formula  symmetry  system  functional  defect formation energy of the 0 charge state for EF at the valence band edge [eV]  defect formation energy of the -1 charge state for EF at the valence band edge [eV]
Ag2CuAsS4  #82  missing Ag atom (v_Ag), growth environment most conducive to this defect, lattice site 2c (0, 0.5, 0.25)  r2SCAN with HSE06 band edges  0.88  0.97